{"compound": "K2RbNbO4", "space_group": "I-4", "method": "MACE-MPA-0 (machine-learned potential)", "G_H [GPa]": 9.68, "modulus of elasticity (Hill average) [GPa]": 26.20, "C11 [GPa]": 40.76, "C12 [GPa]": 21.16, "C13 [GPa]": 25.36, "C33 [GPa]": 41.91}
{"compound": "ordered Zn1.5Cd0.5BiPN4", "space_group": "#1", "method": "PET-MAD-S 1.6 (machine-learned potential)", "G_H [GPa]": 62.59, "modulus of elasticity (Hill average) [GPa]": 163.0, "Poisson's ratio (Voigt–Reuss–Hill average)": 0.302, "aggregate compressional wave velocity V_P [km s⁻¹]": 5.492, "polycrystalline transverse sound velocity [km s⁻¹]": 2.926, "θ_D from the mean sound velocity [K]": 416.2}
{"compound": "TaRh2Al", "space_group": "I4/mmm", "method": "MACE-MPA-0 (machine-learned potential)", "G_H [GPa]": 72.84, "modulus of elasticity (Hill average) [GPa]": 198.5, "C11 [GPa]": 290.1, "C12 [GPa]": 222.8, "C13 [GPa]": 201.9, "C33 [GPa]": 333.4}
{"compound": "ordered CuGe2Sb0.5As2.5", "space_group": "#8", "method": "PET-OMat-S (machine-learned potential)", "G_H [GPa]": 24.55, "modulus of elasticity (Hill average) [GPa]": 64.41, "highest Gamma-point phonon wavenumber of the calculated cell [cm-1]": 249.8, "excess enthalpy over a mechanical mixture of Imm2 CuGe2As3 and Imm2 CuGe2Sb3 [meV atom⁻¹]": 10.37, "Poisson's ratio (Voigt–Reuss–Hill average)": 0.312, "aggregate compressional wave velocity V_P [km s⁻¹]": 4.119}
{"compound": "ordered Cs0.5K0.5LiTe", "space_group": "#164", "method": "PET-OMAD-S+D3(BJ) (machine-learned potential)", "G_H [GPa]": 15.56, "modulus of elasticity (Hill average) [GPa]": 37.66, "C11 [GPa]": 46.22, "C12 [GPa]": 8.81, "C13 [GPa]": 14.48, "C33 [GPa]": 29.24}
{"compound": "ScPtBi", "space_group": "#216", "method": "PET-OMAD-S (machine-learned potential)", "G_H [GPa]": 47.30, "modulus of elasticity (Hill average) [GPa]": 123.2, "C11 [GPa]": 156.3, "C12 [GPa]": 77.86, "C44 [GPa]": 53.60, "Poisson's ratio (Voigt–Reuss–Hill average)": 0.303}
{"compound": "Ba3ZnO", "space_group": "#221", "method": "SevenNet-0 (machine-learned potential)", "G_H [GPa]": 12.33, "modulus of elasticity (Hill average) [GPa]": 33.45, "C11 [GPa]": 56.52, "C12 [GPa]": 30.02, "C44 [GPa]": 11.75, "Poisson's ratio (Voigt–Reuss–Hill average)": 0.356}
{"compound": "Zr6PtSi2", "space_group": "#189", "method": "PET-MAD-S 1.6 (machine-learned potential)", "G_H [GPa]": 47.37, "modulus of elasticity (Hill average) [GPa]": 124.8, "C11 [GPa]": 178.5, "C12 [GPa]": 61.71, "C13 [GPa]": 101.8, "C33 [GPa]": 136.7}
{"compound": "ordered NaGa0.5Al0.5O2", "space_group": "#82", "method": "DFT (PBEsol)", "G_H [GPa]": 34.59, "modulus of elasticity (Hill average) [GPa]": 90.04, "C11 [GPa]": 154.1, "C12 [GPa]": 45.60, "C13 [GPa]": 66.61}
{"compound": "ordered Hf0.5Zr0.5O2", "space_group": "#88", "method": "r2SCAN meta-GGA", "G_H [GPa]": 68.23, "modulus of elasticity (Hill average) [GPa]": 183.5, "highest Gamma-point phonon wavenumber of the calculated cell [cm-1]": 718.9, "excess enthalpy over a mechanical mixture of P42/nmc HfO2 and P42/nmc ZrO2 [meV atom⁻¹]": 0.851, "Poisson's ratio (Voigt–Reuss–Hill average)": 0.345, "aggregate compressional wave velocity V_P [km s⁻¹]": 5.891}
{"compound": "AgPN2", "space_group": "#122", "method": "PET-OMat-S (machine-learned potential)", "G_H [GPa]": 82.34, "modulus of elasticity (Hill average) [GPa]": 213.3, "C11 [GPa]": 283.5, "C12 [GPa]": 95.97, "C13 [GPa]": 140.3, "C33 [GPa]": 243.4}
{"compound": "VB2F8", "space_group": "#12", "method": "rVV10", "G_H [GPa]": 8.40, "modulus of elasticity (Hill average) [GPa]": 21.79, "maximum atom-resolved spin moment [μB]": 2.416, "Poisson's ratio (Voigt–Reuss–Hill average)": 0.296}